DFT results

DFT-PBE gives orthorhombic YW2Fe10 [Immm] a highest spin magnetic moment among all atomic sites of 2.480 μ_B.
DFT-PBEsol predicts that orthorhombic Hf2NbN3 [Cmmm] has a ΔHf of -1.73 eV per atom.
DFT-PBEsol predicts that rhombohedral YAl3O6 [R3] (ε_[0001] = +2.4%, uniaxial) has a CBM effective mass of 0.41 m_0.
DFT-PBEsol gives hexagonal Fe2Se3O9 [P63/m] (remark: not the ground state) a net magnetization of 0.71 μB per atom.
DFT-PBEsol gives orthorhombic ZrTaGe2 [Pmm2] (ε_[010] = -0.8%, uniaxial) a volume of 17.6 Å^3/atom.
DFT (r2SCAN) predicts that tetragonal ZrWO5 [I4mm] has a volume of 19.6 Å^3/atom.
r2SCAN+rVV10 predicts that a sheet of Ti2S3Se (remark: doubtful: the gap is so narrow that the bands may be crossed or inverted) has a computed VBM–CBM gap of 0.06 eV.
rVV10 gives tetragonal Ti2GaAl [P4/mmm] (ε_[110] = +3%, uniaxial) a D(E) averaged from about 0.2 eV below to about 0.2 eV above EF of 0.845 states/eV per atom and an average Fermi velocity of 3.431 10⁵ m/s.
DFT (LDA) gives rhombohedral SnGe5N8 [R-3m] (under 2 GPa pressure) a computed VBM–CBM gap of 1.59 eV.
DFT-PBEsol predicts that cubic tantalum monocarbide [F-43m] has a crystallographic density Dx of 11.65 g/cm^3, a mean nearest-neighbour (NN) spacing of 2.075 Å, a lattice parameter along the a axis of 4.791 Å and an average Ta-site bond length (4 nearest neighbors) of 2.075 Å. In the lab, TaC (Fm-3m) shows a density of 14.48 g/cm³ (theoretical (fully dense)).
rVV10 predicts that rhombohedral CsCd4As3 [R-3m] has a D(E) averaged from about 0.2 eV below to about 0.2 eV above EF of 0.047 states/eV per atom.
DFT (r2SCAN) gives cubic Ru2AsSi [Fm-3m] (remark: doubtful) a D(E) averaged from about 0.2 eV below to about 0.2 eV above EF of 0.562 states/eV per atom and an average Fermi velocity of 5.022 10⁵ m/s.